Calculated properties

r²SCAN with HSE06 band edges predicts that CdSe(000-1) contacted by ZrSi2 (remark: this method failed a lab check: a barrier's change between two contacts on one III–V crystal; this method failed a lab check: a barrier's change between two nitrides or other such compounds on Si or Ge) has a Schottky barrier Φ_n of 0.02 eV and a Schottky barrier Φ_p of 1.40 eV. r²SCAN+rVV10 with HSE06 band edges predicts that Pm-3m NiAl(110) on Fdd2 Ba3P4(010) (remark: this method failed a lab check: a barrier's change between two metals on one substrate) has a Schottky barrier Φ_n of 0.63 eV and a Schottky barrier Φ_p of 0.44 eV. HSE predicts that B in place of Si at the interface of TiSi(101) on Si(001) (1.69×10¹⁴ per cm²) (remark: a lone dopant may differ; an idealized interface; the same calculation in r2SCAN failed its lab check) has a barrier height for electrons (Φ_B,n) of 0.62 eV and a valence-band Schottky barrier of 0.54 eV. r²SCAN with HSE06 band edges predicts that F-terminated diamond(110) contacted by Re (remark: this method failed its lab check) has a Schottky barrier Φ_n of 1.21 eV and a Schottky barrier Φ_p of 4.08 eV. r²SCAN with HSE06 band edges gives AlN(0001) contacted by TiNi (remark: this method failed its lab check) a Schottky barrier Φ_n of 2.77 eV and a Schottky barrier Φ_p of 2.84 eV. r²SCAN+rVV10 with HSE06 band edges gives I41md NbP(001) on Pa-3 FeS2(100) (remark: this method failed a lab check: a barrier's change between two metals on one substrate) a Schottky barrier Φ_n of 0.41 eV and a Schottky barrier Φ_p of 1.83 eV. r²SCAN+rVV10 with HSE06 band edges predicts that the fcc Co(111)/antifluorite K2S(111) interface (remark: this method failed a lab check: a barrier's change between two metals on one substrate) has a Schottky barrier Φ_n of 2.65 eV and a Schottky barrier Φ_p of 0.71 eV. r²SCAN+rVV10 with HSE06 band edges predicts that Ir(111) on Al2SiO5(001) (andalusite structure) has a Schottky barrier Φ_n of 4.35 eV. r²SCAN with HSE06 band edges gives Ti2Ga on Ge(110) (remark: this method failed its lab check) a Schottky barrier Φ_n of 0.48 eV and a Schottky barrier Φ_p of 0.17 eV. r²SCAN with HSE06 band edges predicts that Si(100) contacted by VSi2, with Pt segregated at the interface (remark: this method failed its lab check) has a Schottky barrier Φ_n of 0.70 eV and a Schottky barrier Φ_p of 0.42 eV. When Ti on SiC (4H) is measured, the Schottky barrier for electrons is 1.17 eV (300 K, n-type, I-V). r²SCAN+rVV10 with HSE06 band edges gives Ti(0001) deposited on 4H-type SiC(10−10) a Schottky barrier Φ_n of 1.23 eV. r²SCAN with HSE06 band edges predicts that 6H-SiC(000-1) contacted by α-FeSi2 (remark: this method failed its lab check) has a Schottky barrier Φ_n of 0.91 eV and a Schottky barrier Φ_p of 1.99 eV.